PBEsol predicts that Hf2RhAu3 intermetallic in P4mm (remark: without LO-TO splitting) has a top zone-centre optical mode of 170 1/cm.